DFT results

- YSc4InN6 (C2/m), substitutional zirconium on the scandium site (ZrSc) (site 2 of 2), 1 in 12: optB88-vdW (remark: doubtful: it includes the strain energy of another functional's geometry) substitution energy 0.33 eV
- TiGeSi(110) slab (C2/c), 7.6 Å film: PBE (remark: doubtful: it includes the strain energy of another functional's geometry) surface energy 1.86 J/m²
- Ta2Pt2S5ClSe2 (Cm), close pair: LDA (remark: doubtful: it includes the strain energy of another functional's geometry) interaction energy of the pair (negative for attraction) -1.160 eV
- KLiNb2O6 (C2): HSE06 calculated band gap 5.13 eV
- TiGeO4(100) slab (Pmn2_1), 8.7 Å film: PBE (remark: doubtful: it includes the strain energy of another functional's geometry) surface energy 1.37 J/m²
- Mg2STe (P3m1), neutral vacancy on the magnesium sublattice (VMg) (next to 1 S and 3 Te), 36-atom cell: LDA (remark: doubtful) net spin moment of the cell 0.003 μB, largest spin moment on one atom 0.000 μB
- GeSiO4(010) slab (P2_1/c), 4.3 Å film: HSE06@PBE calculated band gap 4.96 eV
- W2S3Te (P3m1), substitutional phosphorus on the sulfur site (PS) (site 3 of 3), 1 in 12: PET-MAD-S 1.6+D3(BJ) (machine-learned potential) substitution energy 1.44 eV